Calculated properties

clean AlAs(110), band of the skeletal bend at C bonded to As and three C (mixed with the C-C stretch of CH3 bonded to C; rock of CH3 bonded to C; the highest in wavenumber of 3 such; 2 modes per cell) at the reacting site after the step AsH2C(CH3)3(g) → AsHC(CH3)3* + H* (at two bonded surface atoms (bare Al and bare As)), cell area 1.4 nm²; r²SCAN+rVV10 (remark: the product may have lower forms); minimum harmonic wavenumber among the band's modes 1226 cm-1; harmonic wavenumber of the highest mode in the band 1236 cm-1
clean W(110), MoF6 adsorbed on a full inhibitor layer of butanethiol (bound by BuSH → C4H9* + S* + ½ H2; 2.7 per nm²), in-plane cell area 1.48 nm², pressure of the gas 10 Pa; transition-state theory on rev-vdW-DF2//r²SCAN+rVV10 (remark: not checked against measurements; the inhibitors move aside, over an unknown barrier; with estimated vibrations); log10 of the equilibrium fractional coverage by the intact molecule at 400 °C, ignoring reactions -1.1